DFT results

Formula, Symmetry, Functional, Remark, Energy of formation [eV/atom]
Hg₄ZnSe₂Te₃, I4̄m2, DFT (PBEsol), -, -0.21
GaV, Cmcm, RPA@r²SCAN, doubtful: it includes the strain energy of another functional's geometry, -0.20
Sc3AlPb, Pm-3m, PET-OMAD-S (machine-learned potential), -, 0.07
Al₂AgTi, P6̄m2, BEEF-vdW, -, -0.19